Simulation summary

Task: estimate the r²SCAN result for an arsenic–germanium defect pair (AsSi–GeSi) in elemental silicon-I (charge state +1) (remark: such values missed their lab check; one k-point can split like atoms by about 0.3 eV; the frozen core may make Si's shifts 10 to 20% too large).
Answer: average change in silicon 2p binding energy from its perfect-crystal value for 3 atoms 3.0 Å from the defect center (initial-state approximation) 0.38 eV, average change in silicon 2p binding energy from its perfect-crystal value for 3 atoms 3.1 Å from the defect center (initial-state approximation) 0.80 eV, average change in silicon 2p binding energy from its perfect-crystal value for 2 atoms 4.0 Å from the defect center (initial-state approximation) 0.32 eV, average change in silicon 2p binding energy from its perfect-crystal value for 3 atoms 4.8 Å from the defect center (initial-state approximation) 0.23 eV and average change in silicon 2p binding energy from its perfect-crystal value for 3 atoms 4.9 Å from the defect center (initial-state approximation) 0.30 eV